DFT results

compound; system; functional; remark; result
bare C54 TiSi2(001) surface; Mo(CO)6 adsorbed, 1.57 nm² cell; transition-state theory on r²SCAN+rVV10; "not checked against measurements; includes a rearrangement of the surface; the adsorbed molecule has a nearly broken bond; the slab has a lower form"; "Arrhenius activation energy for molecular desorption (250 °C) 3.12 eV; log10(A_des / s⁻¹) for molecular desorption at 250 °C 20.3; log10 k_des (k_des in s⁻¹) for desorption of the intact molecule at 150 °C -16.9; log10 k_des (k_des in s⁻¹) for desorption of the intact molecule at 250 °C -9.8; log10 k_des (k_des in s⁻¹) for desorption of the intact molecule at 350 °C -5.0; log10 k_des (k_des in s⁻¹) for desorption of the intact molecule at 450 °C -1.6"
rutile-type TiO2 with 1 substitutional Mg on the Ti sublattice and 2 interstitial H per 16-formula-unit cell; lowest arrangement found, stress-free, space group P-1, the ideal rutile cell's axes a ≤ b, single domain at 0 K and fixed strain; r²SCAN+rVV10 with PBEsol's Born charges and ε∞; "this method missed its lab check; the rutile cell can't hold a distortion that may lower it; functionals disagree over twofold along one direction; functionals disagree on whether it's polar; undoped rutile TiO2 comes out much too soft"; "orientationally averaged static dielectric constant 194; zero-frequency relative permittivity along a 111; static ε_r along b 136; static dielectric constant along c 333"
rearranged form of amorphous InGaZnO4 with OH, after replacing 1.7 OH per nm² by Cl; reaction OH(surface) + 1/2 Cl2(g) → Cl(surface) + 1/2 O2(g) + 1/2 H2(g), 1.16 nm² cell; HSE06//r²SCAN+rVV10; "not checked against measurements; one patch of a glass that a learned potential made"; coverage-averaged reaction energy, 0 → this coverage 0.83 eV
Cu2O(100) model of the Cu native oxide, with 5.6 bridging OH sites per nm²; "reaction HfCl4 → HfCl3* + Cl* at a full inhibitor layer of (dimethylamino)trimethylsilane (bound by SiMe3(NMe2) + H* → SiC3H9* + C2H7N; 2.8 per nm²), 1.43 nm² cell"; optB88-vdW//r²SCAN+rVV10; "not checked against measurements; a product has no bond to the surface, and might desorb; a surface atom is drawn up, over an unknown barrier"; E(adsorbed products) − E(separated reactants) -1.06 eV
reaction CH2(a) → CH(a) + H(a) on δ-Ni2Si(100), Ni termination, b < a < c axis convention; -; RPBE//rev-vdW-DF2; not checked against measurements; reaction energy relative to isolated adsorbed species, without coadsorbate interactions 0.42 eV
the gas-phase dissociative ionization e⁻ + Al(EtCp)Me → Al(EtCp) + CH3⁺ + 2 e⁻; -; PBE0-D3(BJ)//ωB97X-D3(BJ); not checked against measurements; E_th (thermochemical, 0 K) 11.13 eV
graphite(0001); one impact of a neutral 5 eV Ar atom, incident at 45° from the normal, on a line that passes 1.90 Å from C at the top and 1.47 Å from C at the top, slab at 0 K; r²SCAN molecular dynamics; "not checked against measurements; one trajectory, not a mean"; number of target bonds broken and not re-formed 0.00
one Sr atom on free-standing monolayer 1H-MoS2 with two neighbouring S vacancies in the upper face; -; r²SCAN+rVV10; not checked against measurements; "through-sheet diffusion barrier from above, starting at the landing site 7.95 eV; penetration barrier from below, relative to the landing site 7.06 eV"
Si0.5Ge0.5(100)-(2×1) with H-capped dimers (one H per dimer atom) and adsorbed SiH4; coverage 0.82 per nm², intact; RPA+rSE@PBEsol//r²SCAN+rVV10; "not checked against measurements; one random arrangement of the alloy"; energy of adsorption, negative when adsorption is favorable -0.22 eV
cluster of 3 Al atoms on TiN(111) where the next N layer is replaced in full by NH; unreacted with the surface; RPBE; "the same calculation in r2SCAN+rVV10 missed its lab check; an idealized termination"; energy of the heaped or upright form less the flat-lying form -0.08 eV
Al2O3 (alumina); Al primary knock-on atom (PKA), corundum structure, bonded to 6 O, 190-atom cell at 0 K, kicked along [1 -0.12 -0.88 -0.05], 38° from pointing at a bonded neighbour, on a line that passes 0.8 Å from the Al atom 2.7 Å ahead; r²SCAN molecular dynamics; -; "highest kinetic energy reached by any atom except the primary knock-on atom after a recoil of 35.7 eV 8.3 eV; highest kinetic energy reached by any atom except the primary knock-on atom after a recoil of 42.8 eV 10.7 eV; highest kinetic energy reached by any atom except the primary knock-on atom after a recoil of 51.4 eV 13.7 eV; highest kinetic energy reached by any atom except the primary knock-on atom after a recoil of 61.6 eV 17.3 eV; highest kinetic energy reached by any atom except the primary knock-on atom after a recoil of 74 eV 21.6 eV; highest kinetic energy reached by any atom except the primary knock-on atom after a recoil of 81 eV 23.9 eV"
hexagonal boron nitride; arsenic replacing nitrogen; r²SCAN+rVV10 with HSE06 band edges; -; "highest stable charge state 1 e; q_min (lowest stable charge state) -1 e"
the hcp Ru(0001) / 1 atomic plane of hcp Ti(0001) / hcp Ru(0001) junction; listed from the bottom up, matched at 16:13:16 surface cells, strained by up to 1.5%, each crystal's close-packed rows turned from the last one's by 14° then 14°; DFT (PBEsol); "the same calculation in r2SCAN missed its lab check; an idealized interface"; Dupré work of adhesion of the Ti/upper Ru interface 5.37 J/m^2
dissociative electron attachment to gas-phase Si(SH)4 producing Si(SH)3⁻ and SH; -; ωB97M-V//ωB97X-D3(BJ); not checked against measurements; E_th (thermochemical, 0 K) 1.38 eV
amorphous In-Zn mixed oxide with a molar In-to-Zn ratio of 1:3; O atom (of those within 4 Å) whose 1s level changes most at an O vacancy holding two H (charge 0); HSE06 on r²SCAN geometries; "such values missed their lab check; a learned potential made the glass; some sites include a lasting rearrangement of the glass"; "4-site mean of the magnitude of C_Q = eQV_zz/h for O-17 4.45 MHz; lowest absolute value of C_Q(¹⁷O) across 4 sites 3.56 MHz; largest absolute ¹⁷O quadrupole coupling constant C_Q among 4 sites 5.14 MHz; standard deviation (1σ) of the magnitude of the ¹⁷O quadrupolar coupling constant C_Q over 4 sites 0.73 MHz"
aqueous-phase oxidation of InCl2(H2O)-PH2 (a model cluster for InP) with H2O2 at the In-P bond; 3 further explicit waters, etchant at 1 mol/L, multistep oxidation; ωB97M-V/SMD//B3LYP-D4; "this method missed its lab check; the change with temperature is unreliable; probably too high, as this functional overestimates saddles with a long O-O bond; the metal has fewer neighbors than in many solids, so may react far more easily than its film; the metal may hold too few waters; ωB97M-V's barriers on metals are below measured ones"; "largest free energy barrier at 80 °C measured from the reactants or any preceding minimum 122.7 kJ/mol; log10 of the reaction rate per bond in 1/s from the Eyring equation at 80 °C with 1 M etchant -5.3"
short-circuited RuAl(110)/HfO2(001)/RuAl(110) capacitor with a ferroelectric Pca2_1 film; 8 cation planes thick, CsCl-type RuAl strained to fit the film, abrupt single-domain model, polarization counted from cubic fluorite, at the interface that the polarization points toward; r²SCAN+rVV10; not checked against measurements; "density of atomic contacts across the interface between film-side O and electrode-side Al 3.8 per nm²; shortest O(film)–Al(electrode) distance 1.97 Å; mean contact distance d(O_film–Al_electrode) 2.01 Å; density of atomic contacts across the interface between film-side O and electrode-side Ru 6.4 per nm²; shortest O(film)–Ru(electrode) distance 2.14 Å; mean contact distance d(O_film–Ru_electrode) 2.26 Å"
amorphous In-Zn mixed oxide with a molar In-to-Zn ratio of 1:1; "interstitial H (charge 0; as H on metal; nearest metals Zn at 1.8 Å, Zn at 1.8 Å, In at 3.6 Å, In at 3.6 Å and Zn at 3.6 Å)"; LAK on r²SCAN geometries; "not checked against measurements; a learned potential made the glass; this form is never the stable one in HSE06"; "standard deviation σ of the entire In, Ga and H hyperfine pattern in ESR 14.8 mT; RMS field spread σ_B of the whole In, Ga and H EPR hyperfine pattern about its center of gravity (largest single-nucleus contribution excluded) 4.0 mT; normalized participation ratio of the spin density (~160-atom cell) 0.044"
the gas-phase ion-pair formation e⁻ + ZrCp(NH2) → ZrCp⁺ + NH2⁻ + e⁻; -; ωB97M-V//ωB97X-D3(BJ); not checked against measurements; E_th (thermochemical, 0 K) 9.10 eV
ion-pair production in the gas phase (e + CH3CHFCH3 → CH3CFCH3⁺ + H⁻ + e); parent molecule: 2-fluoropropane; CCSD(T)//ωB97X-D3(BJ); not checked against measurements; E_th (thermochemical, 0 K) 10.58 eV
reaction Mo(CH3C(CH2)(CH3)N)((CH3)3CN)(N(CH3)2)2* → Mo((CH3)3CN)(N(CH3)2)2* + CH3C(CH2)(CH3)N* on Mo(321); -; r²SCAN+rVV10//rev-vdW-DF2; this method puts whole depositions too far uphill; reaction energy relative to isolated adsorbed species, without coadsorbate interactions -1.63 eV
amorphous In-Ga-Zn oxide (In:Ga:Zn = 2:1:2); O atom (neighbours Ga at 1.84 Å (which has 4 O), Ga at 1.90 Å (5 O), Zn at 1.96 Å (5 O)), defect-free, quenched sample 3, 1 eV broadening, energy scale calibrated to ZnO's measured peak; r²SCAN with a full core hole; "such values missed their lab check; a learned potential made the glass"; "O K-edge XANES onset energy at σ = 0.25 Mb 532.66 eV; O K-edge XAS centroid (528–548 eV) 538.90 eV; O K-edge XAS peak position (1st of 3 peaks) 534.6 eV; position of the 2nd of 3 oxygen K-edge absorption peaks 536.4 eV; O K-edge XAS peak energy E_peak (3rd of 3) 545.1 eV"
(100) face of bare copper; ordered monolayer of the phosphonic acid C18H39O3P (R-PO(OH)2 → RPO3* + H2, R = octadecyl), 4.51 molecules per nm², 2 per cell; optB88-vdW on rev-vdW-DF2 geometries; not checked against measurements; monolayer formation energy per molecule from the uncoated substrate and the vapor (negative values favorable) -3.19 eV
near-interfacial V_O in an amorphous Al2O3/InGa3Zn2O8 bilayer, both layers amorphous; 0.4 Å into the amorphous Al2O3 from interface 2, total charge 0, reaction: among the atoms of the O vacancy + H2, a step that breaks Ga-H, Zn-O, Zn-O, O-Al and O-H and forms Ga-H, Zn-O, Zn-O, O-Al, Al-H, Al-O and Al-H; DFT (r2SCAN); "one path at one site in one model; not checked against measurements"; FS energy referenced to the separated reactants, neutral site and gas-phase H2 -0.12 eV